DFT results

cubic Nb (niobium metal) (Im-3m, #229), F–vacancy complex / PBEsol on rescaled r2SCAN geometries (remark: not checked against measurements) / log₁₀(N_vac/N_host) for a trapped F fraction of 0.5 at T = 100 °C: -25.3 / log₁₀(N_vac/N_host) for a trapped F fraction of 0.5 at T = 400 °C: -14.2 / log₁₀(N_vac/N_host) for a trapped F fraction of 0.5 at T = 800 °C: -9.1
orthorhombic MoN (molybdenum mononitride) (Pnma, #62), F bound to the N vacancy / PBEsol on rescaled r2SCAN geometries (remark: not checked against measurements) / log₁₀(N_vac/N_host) for a trapped F fraction of 0.5 at T = 100 °C: -52.1 / log₁₀(N_vac/N_host) for a trapped F fraction of 0.5 at T = 400 °C: -29.3 / log₁₀(N_vac/N_host) for a trapped F fraction of 0.5 at T = 800 °C: -18.7
tetragonal RuO₂ (ruthenium(IV) oxide) (P4₂/mnm, #136), F bound to the Ru vacancy / PBEsol on rescaled r2SCAN geometries (remark: not checked against measurements; run without spin, though r2SCAN would give the crystal moments) / log₁₀(N_vac/N_host) for a trapped F fraction of 0.5 at T = 100 °C: -25.5 / log₁₀(N_vac/N_host) for a trapped F fraction of 0.5 at T = 400 °C: -14.1 / log₁₀(N_vac/N_host) for a trapped F fraction of 0.5 at T = 800 °C: -8.8